Calculated properties

crystal	symmetry	system	theory	remark	isotropic ¹³C hyperfine coupling a [MHz]	axial ¹³C hyperfine coupling b (A∥ = a + 2b) [MHz]	net spin on the atom (in its Voronoi cell) [electrons]
diamond (C)	-	Mg-H pair (Mg(C)–H(i)), charge 0, spin 1/2, about Cs symmetry, nucleus: C with 4 C at 1.47 to 1.56 Å, 1.47 Å from the atom with the most spin, mean of 2 alike	DD-PBE0 on HSE06 geometries	-	-10.4	2.09	0.010
4H-SiC	P63mc	Ca on Si's site, 4H polytype, charge +1, spin 3/2, on the quasi-cubic site of Si, about Cs symmetry, nucleus: C with 4 Si at 1.88 to 1.89 Å, 2.86 Å from the atom with the most spin, mean of 2 alike	DD-PBE0 on HSE06 geometries	a state with opposed spins is lower; the ground state is unsure	4.33	2.09	0.056